When the (1 1 0) facet of GaCaI3 [C2/m] (19.4 Å film) is calculated with TASK, the ionization energy is 6.2 eV.
We ran DFT-PBEsol on the (11-20) facet of CoSrO6At [P312] (5.2 Å film) and found that its ionization energy is 5.4 eV.
When a sheet of HfZrSnSe6 [R3] (2 layers) is calculated with r2SCAN+D3(BJ), the ionization energy is 6.1 eV.
We ran mBEEF on an atomically thin sheet of SnB2O3F2 [P31m] (1 layer) (remark: doubtful) and found that its ionization energy is 11.1 eV.
We ran DFT (LDA) on the (1 0 0) facet of ordered GaAs0.8Sb0.2 [I-4m2] (8.1 Å film) and found that its ionization energy is 4.8 eV.
We ran optB86b-vdW on a (001) film of GeTe2 (about 12 Å thick, with Se for the outermost Te) and found that its ionization energy is 5.3 eV.
We ran DFT-PBEsol on the (110) surface of RbKCdO2 [I4mm] (11.3 Å film) and found that its ionization energy is 4.0 eV.
We ran DFT-r2SCAN on the (1 0 0) facet of ordered Ga0.6Al0.4P [C2] (4.3 Å film) and found that its ionization energy is 5.3 eV.